First-principles data

1. rhombohedral LaGaO3 (space group R-3c): MACE-MPA-0 (machine-learned potential) formation energy per atom -2.84 eV atom⁻¹
2. CdZnSnO4 (space group Imma): WC formation energy per atom -1.44 eV atom⁻¹
3. trigonal HfSi₄C₅ (space group P3m1): optB88-vdW (remark: doubtful: it includes the strain energy of another functional's geometry) formation energy per atom -0.21 eV atom⁻¹
4. Li2MnSi2O6 (space group C2/c): PBE+U formation energy per atom -2.81 eV atom⁻¹
5. monoclinic In₂GaAlS₆ (space group Cm): DFT (PBE) (remark: doubtful: it includes the strain energy of another functional's geometry) formation energy per atom -0.67 eV atom⁻¹
6. orthorhombic MnIr₂Au (space group Pmm2): DFT (PBE) (remark: not the ground state) formation energy per atom 0.07 eV atom⁻¹
7. trigonal Ti₃CN₂ (space group P3̄m1): LAK (remark: doubtful: it includes the strain energy of another functional's geometry) formation energy per atom -1.55 eV atom⁻¹
8. trigonal ZrWC (space group P3m1): DFT (PBEsol) formation energy per atom -0.39 eV atom⁻¹
9. tetragonal BiInO₂Se (space group I4mm): vdW-DF-cx formation energy per atom -1.05 eV atom⁻¹
10. Al5PSb4 (space group R3m): rSCAN (remark: doubtful: it includes the strain energy of another functional's geometry) formation energy per atom -0.31 eV atom⁻¹
11. orthorhombic Cd₂CrGe₂ (space group Imm2): DFT (PBE) (remark: doubtful: it includes the strain energy of another functional's geometry) formation energy per atom 0.39 eV atom⁻¹
12. rhombohedral MgSnSeTe (space group R3m): PET-OMat-S (machine-learned potential) formation energy per atom -0.66 eV atom⁻¹